Computed values

We ran GGA-PBE on neutral H_i in Hf5Si3 in P63/mcm (32-atom cell) and found that its largest shift of a host atom is 0.023 Å.
When neutral N_i in Hf2N2S in Immm (25-atom cell) is calculated with GGA-PBEsol, the largest shift of a host atom is 0.973 Å.
We ran GGA-PBEsol on a neutral Cu interstitial in MoSi3C4 in P3m1 (32-atom cell) and found that its largest shift of a host atom is 0.181 Å.
When neutral Ta_i in TaNbP2 in Cm (36-atom cell) is calculated with r²SCAN, the largest shift of a host atom is 1.600 Å.
When neutral O_i in epsilon-InSe in P-6m2 (32-atom cell) is calculated with PBE+D3(BJ), the largest shift of a host atom is 0.467 Å.
We ran GGA-PBE on neutral O_i in WC-type NbN in P-6m2 (36-atom cell) and found that its largest shift of a host atom is 0.150 Å.
When neutral H_i in CuCrS2 in R3m (28-atom cell) is calculated with r²SCAN, the largest shift of a host atom is 0.408 Å.
We ran rev-vdW-DF2 on a neutral H interstitial in BN in Fmm2 (under +0.75% of biaxial strain in the (010) plane, 24-atom cell) and found that its largest shift of a host atom is 0.331 Å.
We ran r²SCAN on a neutral H interstitial in Sn9Si3O16 in C222 (28-atom cell) and found that its largest shift of a host atom is 0.064 Å.
We ran GGA-PBEsol on neutral V_Ti (12-fold site) in Ti2CSi in Pmm2 (under +0.8% of biaxial strain in the (001) plane (on the ordered crystal's own axes), 32-atom cell) and found that its largest shift of a host atom is 0.372 Å.
We ran GGA-PBEsol on neutral V_O (4-fold site) in fergusonite LaNbO4 (24-atom cell) and found that its largest shift of a host atom is 0.129 Å.
When neutral Al_i in Al4P3As in R3m (48-atom cell) is calculated with GGA-PBEsol, the largest shift of a host atom is 0.190 Å.
We ran r2SCAN+rVV10 on neutral Fe_i in beta-FeTe (32-atom cell) and found that its largest shift of a host atom is 0.161 Å.
We ran GGA-PBE on neutral H_i in beta-Ga2Se3 (30-atom cell) and found that its largest shift of a host atom is 0.191 Å.
We ran GGA-PBEsol on a neutral Ge vacancy in B20 CoGe in P213 (32-atom cell) and found that its largest shift of a host atom is 0.139 Å.
When a neutral H interstitial in InGaS2 in P-6m2 (32-atom cell) is calculated with PBE+D3(BJ), the largest shift of a host atom is 0.285 Å.
When a neutral H interstitial in InAs in P3m1 (under +2% of biaxial strain in the (0001) plane, 36-atom cell) is calculated with GGA-PBEsol, the largest shift of a host atom is 0.521 Å.
We ran rev-vdW-DF2 on neutral H_i in Ni2SbTe2 in P63/mmc (30-atom cell) and found that its largest shift of a host atom is 0.119 Å.
When a neutral N interstitial in Co2GeSi in P21 (32-atom cell) is calculated with GGA-PBEsol, the largest shift of a host atom is 0.314 Å.
We ran GGA-PBE on neutral H_i in Mo6InAs in Pm-3 (32-atom cell) and found that its largest shift of a host atom is 0.104 Å.
We ran GGA-PBE on neutral H_i in cubic spinel CdIn2O4 (28-atom cell) and found that its largest shift of a host atom is 0.416 Å.
We ran GGA-PBEsol on neutral N_i in TiN in I4/mmm (under -1% of biaxial strain in the (001) plane, 32-atom cell) and found that its largest shift of a host atom is 0.642 Å.
We ran GGA-PBE on neutral N_i in InGaAl2N4 in Pm (32-atom cell) and found that its largest shift of a host atom is 0.763 Å.
When neutral O_i in In4Sb3As in P-43m (32-atom cell) is calculated with GGA-PBE, the largest shift of a host atom is 0.524 Å.
We ran GGA-PBEsol on neutral C_i in ZrTiSiGe in Pm (32-atom cell) and found that its largest shift of a host atom is 0.151 Å.
When neutral H_i in TaMoSe4 in P-6m2 (24-atom cell) is calculated with rev-vdW-DF2, the largest shift of a host atom is 0.048 Å.
We ran GGA-PBEsol on neutral O_i in Sn2SiGe3 in P3m1 (24-atom cell) and found that its largest shift of a host atom is 0.535 Å.
We ran r²SCAN on neutral H_i in CaI2 in Pnnm (24-atom cell) and found that its largest shift of a host atom is 0.405 Å.
When neutral Cu_i in PbSi5C6 in P3m1 (36-atom cell) is calculated with GGA-PBEsol, the largest shift of a host atom is 0.239 Å.
We ran GGA-PBEsol on neutral In_i in InAlCTe in R3m (28-atom cell) and found that its largest shift of a host atom is 0.289 Å.
When a neutral B interstitial in Ti3PtSi4 in Pm (32-atom cell) is calculated with GGA-PBEsol, the largest shift of a host atom is 0.859 Å.
We ran GGA-PBEsol on neutral Cu_i in trigonal Mg3Sb2 (under -1.5% of biaxial strain in the (0001) plane, 45-atom cell) and found that its largest shift of a host atom is 0.367 Å.